Calculated properties

Calculations on CdAs2 (P41212) with r²SCAN+D3(BJ)-ATM+SOC (remark: doubtful: it includes the strain energy of another functional's geometry) yield a heat of formation of -0.12 eV atom⁻¹. When CdAs2 (tetragonal, I4122) is measured, the formation enthalpy is -17.5 kJ/mol, or -0.0605 eV/atom (298 K).
With DFT-PBEsol, we obtain for Cd5 S1 Se3 Te1 (Pm) a heat of formation of -0.52 eV atom⁻¹.
Calculations on Ge2 Ni4 Si2 Zr3 (Immm) with PET-OMat-S (machine-learned potential) yield a heat of formation of -0.82 eV atom⁻¹.
Calculations on Ir2 Te6 V1 (C2/m) with DFT-PBEsol yield a heat of formation of -0.28 eV atom⁻¹.
With DFT-HSE06, we obtain for N4 Ti3 V2 (C2/m) (remark: doubtful: it includes the strain energy of another functional's geometry) a heat of formation of -1.56 eV atom⁻¹.
Calculations on Al3 Ni1 Pt2 Zr3 (P-62m) with DFT-r2SCAN yield a heat of formation of -1.00 eV atom⁻¹.
With DFT-PBEsol, we obtain for Cs1 La1 Te2 (R3m) a heat of formation of -1.45 eV atom⁻¹.
Calculations on Mo1 Ta1 W2 (F-43m) with DFT-r2SCAN yield a heat of formation of -0.11 eV atom⁻¹.
With TPSS, we obtain for MnFeB8 (P2/m) (remark: doubtful: it includes the strain energy of another functional's geometry) a heat of formation of -0.23 eV atom⁻¹.
With DFT (LDA), we obtain for As2 Fe1 P2 Ru3 Y2 (C2) (remark: doubtful: it includes the strain energy of another functional's geometry) a heat of formation of -0.89 eV atom⁻¹.
With MACE-MPA-0 (machine-learned potential), we obtain for pyrite PdN2 (Pa-3) a heat of formation of 0.46 eV atom⁻¹.
With DFT-r2SCAN, we obtain for Ni1 O6 Y2 Zn1 (R-3) a heat of formation of -2.53 eV atom⁻¹.
Calculations on CdZn4S2Se3 (Imm2) with DFT-r2SCAN yield a heat of formation of -0.87 eV atom⁻¹.
With DFT-PBEsol, we obtain for Nb8Ge (Fmmm) a heat of formation of -0.08 eV atom⁻¹.
Calculations on Sc3Pd7 (C2/m) with r²SCAN+SOC (remark: doubtful: it includes the strain energy of another functional's geometry) yield a heat of formation of -0.92 eV atom⁻¹.
With DFT (LDA), we obtain for In5 P2 Sb3 (Imm2) (remark: doubtful: it includes the strain energy of another functional's geometry) a heat of formation of -0.11 eV atom⁻¹.
Calculations on Ag5Cu2Au (Pmm2) with DFT-PBEsol yield a heat of formation of 0.02 eV atom⁻¹.
With r²SCAN+rVV10, we obtain for HfZrTaTe6 (Cm) a heat of formation of -0.79 eV atom⁻¹.
With MACE-MPA-0 (machine-learned potential), we obtain for Au1 Cu1 Pd1 Sn2 (P3m1) a heat of formation of -0.21 eV atom⁻¹.
With GAM, we obtain for Ta2S3 (P21/m) (remark: doubtful: it includes the strain energy of another functional's geometry) a heat of formation of -0.50 eV atom⁻¹.
Calculations on HfBi2Sb (Cmc21) with PET-OMat-S (machine-learned potential) yield a heat of formation of -0.09 eV atom⁻¹.
With DFT-HSE06, we obtain for O6 Ra2 Sb1 Sc1 (Fm-3m) a heat of formation of -2.71 eV atom⁻¹.
Calculations on As2 Cu3 K1 Rb2 (R-3m) with PET-OMAD-S (machine-learned potential) yield a heat of formation of -0.22 eV atom⁻¹.
Calculations on Cu6 Pd5 Pt1 (Cmmm) with DFT-HSE06 (remark: doubtful: it includes the strain energy of another functional's geometry) yield a heat of formation of -0.20 eV atom⁻¹.